Task: estimate the HSE06 ΔSCF on r²SCAN+rVV10 geometries result for a surface Hf atom (bonded to 6 O, and to Cl of the adsorbate; 1.0 Å below the adsorbate-free surface's top heavy atom) beside reacted Si2Cl6 (split into Cl4Si2 (on O) and 2 × Cl (on Hf)) on clean m-HfO2(001) (coverage 0.95 per nm²) (remark: its lab check passed, but had no case like this; the surface is metastable, as it has a lower form; other products may be lower; less sure for a transition metal in a compound).
Answer: core-level Hf 4f7/2 binding-energy shift (relative to the substrate's own line) 0.14 eV